Calculated properties

At the rev-vdW-DF2 with HSE06 band edges level, a Cl substitutional in diamond cubic Si (#227) (with the pure elements as reservoirs) (remark: not checked against measurements) shows a defect formation energy with EF halfway between the VBM and CBM of 2.11 eV and a ground-state defect charge for EF − EV = Eg/2 of 1 e. According to rev-vdW-DF2 with HSE06 band edges, a C atom occupying an O lattice site in Cu2O (#224) (with the pure elements as reservoirs) (remark: not checked against measurements) has a defect formation energy with EF halfway between the VBM and CBM of 4.71 eV and a ground-state defect charge for EF − EV = Eg/2 of 0.00 e. At the rev-vdW-DF2 with HSE06 band edges level, interstitial F in 2H-WS2 (P63/mmc) (with the pure elements as reservoirs) (remark: a lower state may be missing; not checked against measurements) shows a defect formation energy with EF halfway between the VBM and CBM of -1.12 eV and a ground-state defect charge for EF − EV = Eg/2 of -1 e. At the r2SCAN with HSE06 band edges level, a C atom occupying an O lattice site in Pb2ZrTiO6 (#160) (on the 9b site with 1 Zr + 1 Ti + 1 Pb neighbours at a mean 2.19 Å, with the pure elements as reservoirs) (remark: an unsure finite-size correction; not checked against measurements) shows a defect formation energy with EF halfway between the VBM and CBM of 5.28 eV and a ground-state defect charge for EF − EV = Eg/2 of 6 e. According to HSE06, Zn in an interstitial position in B-Ta2O5 (#15) (with the pure elements as reservoirs) (remark: a lower state may be missing; not checked against measurements) has a defect formation energy with EF halfway between the VBM and CBM of -1.68 eV, a ground-state defect charge for EF − EV = Eg/2 of 2 e and an energy of formation for net charge +2 with the electron chemical potential at the VBM of -6.44 eV. At the r2SCAN with HSE06 band edges level, Cu in an interstitial position in tetragonal BaTiO3 (#99) (with the pure elements as reservoirs) (remark: the perfect host is probably unstable at 0 K; a lower state may be missing; not checked against measurements) shows a defect formation energy with EF halfway between the VBM and CBM of 1.95 eV and a ground-state defect charge for EF − EV = Eg/2 of 2 e. According to r2SCAN with HSE06 band edges, a Sr atom occupying a Si lattice site in 3C-SiC (#216) (with the pure elements as reservoirs) (remark: not converged with the cell's size; not checked against measurements) has a defect formation energy with EF halfway between the VBM and CBM of 7.78 eV and a ground-state defect charge for EF − EV = Eg/2 of 1 e. According to HSE06, Mg in an interstitial position in alpha-Ge (with the pure elements as reservoirs) (remark: an unsure finite-size correction; a lower state may be missing; not checked against measurements) has a defect formation energy with EF halfway between the VBM and CBM of 1.88 eV, a ground-state defect charge for EF − EV = Eg/2 of 2 e, an energy of formation for net charge +2 with the electron chemical potential at the VBM of 1.12 eV and an energy of formation for net charge +1 with the electron chemical potential at the VBM of 1.81 eV. At the r2SCAN with HSE06 band edges level, a Br atom occupying a Si lattice site in B20 RuSi (with the pure elements as reservoirs) (remark: an unsure finite-size correction; not checked against measurements) shows a defect formation energy with EF halfway between the VBM and CBM of 5.30 eV and a ground-state defect charge for EF − EV = Eg/2 of 1 e. According to r2SCAN with HSE06 band edges, a Cl atom occupying a N lattice site in wurtzite GaN (#186) (with the pure elements as reservoirs) (remark: not converged with the cell's size; not checked against measurements) has a defect formation energy with EF halfway between the VBM and CBM of 1.36 eV and a ground-state defect charge for EF − EV = Eg/2 of 2 e. According to rev-vdW-DF2 with HSE06 band edges, a Ge atom occupying a Cd lattice site in greenockite (CdS) (with the pure elements as reservoirs) (remark: not checked against measurements) has a defect formation energy with EF halfway between the VBM and CBM of 1.17 eV and a ground-state defect charge for EF − EV = Eg/2 of 2 e. According to HSE06, Sb on Al's site in alpha-Al2O3 (R-3c) (with the pure elements as reservoirs) (remark: not checked against measurements) has a defect formation energy with EF halfway between the VBM and CBM of 8.58 eV, a ground-state defect charge for EF − EV = Eg/2 of 2 e, an energy of formation for net charge +2 with the electron chemical potential at the VBM of 0.47 eV, an energy of formation for net charge 0 with the electron chemical potential at the VBM of 8.84 eV, an energy of formation for net charge -1 with the electron chemical potential at the VBM of 15.65 eV and an energy of formation for net charge -2 with the electron chemical potential at the VBM of 22.55 eV. According to rev-vdW-DF2 with HSE06 band edges, Pd in an interstitial position in anatase TiO2 (#141) (with the pure elements as reservoirs) (remark: a lower state may be missing; not checked against measurements) has a defect formation energy with EF halfway between the VBM and CBM of 0.67 eV and a ground-state defect charge for EF − EV = Eg/2 of 2 e. At the r2SCAN+rVV10 with HSE06 band edges level, B on Hf's site in 1T-HfS2 (P-3m1) (with the pure elements as reservoirs) (remark: not checked against measurements) shows a defect formation energy with EF halfway between the VBM and CBM of 5.87 eV and a ground-state defect charge for EF − EV = Eg/2 of -1 e. According to HSE06, a Se substitutional in C (#227) (with the pure elements as reservoirs) (remark: not checked against measurements) has a defect formation energy with EF halfway between the VBM and CBM of 13.08 eV, a ground-state defect charge for EF − EV = Eg/2 of 2 e, an energy of formation for net charge +2 with the electron chemical potential at the VBM of 7.78 eV, an energy of formation for net charge +1 with the electron chemical potential at the VBM of 10.66 eV, an energy of formation for net charge 0 with the electron chemical potential at the VBM of 14.53 eV and an energy of formation for net charge -1 with the electron chemical potential at the VBM of 19.66 eV. At the rev-vdW-DF2 with HSE06 band edges level, Li in an interstitial position in B-Nb2O5 (with the pure elements as reservoirs) (remark: a lower state may be missing; not checked against measurements) shows a defect formation energy with EF halfway between the VBM and CBM of -3.47 eV and a ground-state defect charge for EF − EV = Eg/2 of 1 e.